[PBEsol, with the gap widened to HSE06's] AlBP2 in I-42d, carriers: electrons: electronic permittivity with the gap widened to HSE06's = 8.9, static permittivity with the gap widened to HSE06's = 10.0
[BSE on r²SCAN] tetrafluorophosphorane in Fmm2, No. 42: linear dichroism of the P K edge = 1.59 Mb, depth of the P K edge's first peak under the conduction band by the Bethe-Salpeter equation = 6.4 eV